| Compound | Symmetry | Method | Result |
|---|---|---|---|
| Mg4 O9 W2 | C2/c, #15 | r2SCAN+U | electron occupation of the 5d subshell per tungsten atom 3.2; occupied W 5d band center relative to the valence band maximum -5.50 eV; electron occupation of the 2p subshell per oxygen atom 5.2; occupied O 2p band center relative to the valence band maximum -4.65 eV |
| Al1 Rh1 Y1 | P6̄2m, #189 | DFT (r2SCAN) | electron occupation of the 4d subshell per yttrium atom 2.0; normalized first moment of the occupied Y 4d projected density of states about EF -2.47 eV; electron occupation of the 4d subshell per rhodium atom 8.5; normalized first moment of the occupied Rh 4d projected density of states about EF -2.59 eV; electron occupation of the 3p subshell per aluminum atom 2.1; normalized first moment of the occupied Al 3p projected density of states about EF -2.79 eV |
| H2 K1 S2 Tl1 | I4/m, #87 | DFT (r2SCAN) | electron occupation of the 3p subshell per potassium atom 6.0; occupied K 3p band center relative to the valence band maximum -13.36 eV; electron occupation of the 6s subshell per thallium atom 1.9; occupied Tl 6s band center relative to the valence band maximum -4.09 eV; electron occupation of the 6p subshell per thallium atom 1.0; electron occupation of the 1s subshell per hydrogen atom 0.5 |
| Ba3 Ca1 O6 Sn2 | P3̄m1, #164 | DFT (r2SCAN) | electron occupation of the 5p subshell per barium atom 5.9; occupied Ba 5p band center relative to the valence band maximum -12.02 eV; electron occupation of the 5s subshell per tin atom 1.3; occupied Sn 5s band center relative to the valence band maximum -4.84 eV; electron occupation of the 5p subshell per tin atom 1.5; occupied Sn 5p band center relative to the valence band maximum -2.54 eV |